First-principles data

formula, symmetry, method, remark, enthalpy of formation [eV per atom]
Zr4PtCu, Cmmm, r²SCAN+rVV10, -, -0.45
CaRuAl2, P4/mmm, WC, -, -0.44
Al3GaO4, C2, LDA, doubtful: it includes the strain energy of another functional's geometry, -2.50
MgZn5S6, P3m1, PET-OMAD-S (machine-learned potential), -, -0.92
RbLiBr2, R-3m, LDA, -, -1.84
TaIr4Al5, P4/mmm, LDA, doubtful: it includes the strain energy of another functional's geometry, -0.86
TiZn2Si, P4/mmm, rSCAN, -, -0.33
Ta3Au, Cmmm, HSE, -, -0.07